Calculated properties

amorphous In-Ga-Zn oxide (In:Ga:Zn = 3:1:1), In atom (neighbours O at 2.14, 2.17, 2.23, 2.26 and 2.35 Å; H at 1.85 Å; nearest metal Zn at 3.11 Å; 1.85 Å from the defect) at interstitial H (charge -1; as H on metal; nearest metals In at 1.8 Å, In at 2.0 Å, Ga at 3.2 Å, Zn at 3.3 Å and Ga at 3.5 Å) by HSE06 ΔSCF on r2SCAN geometries (remark: not checked against measurements; a learned potential made the glass; usually not the lowest form at this charge; without the cell's charged background, about 0.2 eV higher per unit of positive charge) → core-level In 3d binding-energy shift (relative to its element's mean in the defect-free film) -0.11 eV